DFT results

Task: estimate the DFT (PBEsol) result for the (1 1 0) face of chalcopyrite-type zinc germanium phosphide (3.8 Å thick layer).
Answer: nearest-neighbor distance averaged over all atoms 2.260 Å, film thickness measured between the outermost atomic centers 2.696 Å and closest atom–atom distance 2.245 Å

Task: estimate the r2SCAN meta-GGA result for the (0001) face of quartz (silica) [P3₂21, No. 154] (5.5 Å thick layer).
Answer: nearest-neighbor distance averaged over all atoms 1.567 Å, film thickness measured between the outermost atomic centers 4.513 Å and closest atom–atom distance 1.514 Å

Task: estimate the rev-vdW-DF2 result for a two-dimensional (2D) nanosheet of Tl₄O₃ [P2₁/m, No. 11] (N = 2 layers).
Answer: nearest-neighbor distance averaged over all atoms 2.379 Å, thickness between the outermost atoms 18.00 Å and average interlayer spacing 10.41 Å

Q: What does r2SCAN meta-GGA give for the (0 1 0) face of TaAsP [C2/m, No. 12] (6.7 Å thick layer)?
A: The nearest-neighbor distance averaged over all atoms is 2.424 Å, the film thickness measured between the outermost atomic centers is 5.089 Å and the closest atom–atom distance is 2.184 Å.

Task: estimate the DFT (PBE) result for the (112̄0) face of CuFeOSe [P3m1, No. 156] (7.0 Å thick layer) (remark: not the ground state).
Answer: nearest-neighbor distance averaged over all atoms 2.039 Å, film thickness measured between the outermost atomic centers 6.551 Å and closest atom–atom distance 1.855 Å

Task: estimate the DFT (PBEsol) result for the (112̄0) face of CdAg [P6̄m2, No. 187] (10.5 Å thick layer).
Answer: nearest-neighbor distance averaged over all atoms 2.842 Å, film thickness measured between the outermost atomic centers 9.086 Å and closest atom–atom distance 2.810 Å

Task: estimate the PBE+D3(BJ) result for a two-dimensional (2D) nanosheet of ScSbSeTe₂ [Cm, No. 8] (N = 2 layers).
Answer: nearest-neighbor distance averaged over all atoms 2.879 Å, thickness between the outermost atoms 16.78 Å and average interlayer spacing 9.897 Å

Task: estimate the DFT (PBE) result for the (0 0 1) face of modderite (cobalt arsenide) (5.9 Å thick layer).
Answer: nearest-neighbor distance averaged over all atoms 2.325 Å, film thickness measured between the outermost atomic centers 4.733 Å and closest atom–atom distance 2.289 Å